With revPBE, we obtain for TaNb₃N₄ (space group Imm2, #44) a DOS near E_F (about ±0.2 eV) of 0.085 states/eV per atom.